Crystal & Space group & Functional & Enthalpy of mixing ΔH_mix from the Pm end members MgZnO2 and MgCdO2 [meV atom⁻¹] \\
\hline
Cd2 Mg3 O6 Zn1 & Pm & BLYP & 1.974 \\